Within r2SCAN, half-Heusler BiCoHf (space group F-43m, #216) is found to have a theoretical smallest direct gap of 1.651 eV.